Simulation summary

According to r2SCAN on HSE06 geometries, S on O's site next to S on O's site in monoclinic HfO2 (P21/c) (charge -1, spin 1/2, on the O site with 3 Hf at a mean 2.08 Å and the O site with 3 Hf at a mean 2.08 Å, about C1 symmetry, nucleus: S with 4 Hf at 2.40 to 3.09 Å and 1 O at 2.72 Å, part of the defect, 2.41 Å from the atom with the most spin) (remark: the isotropic part lacks core polarization) has an isotropic ³³S hyperfine constant of 2.88 MHz and a ³³S anisotropic hf interaction constant b (A_parallel = a_iso + 2b) of -0.29 MHz.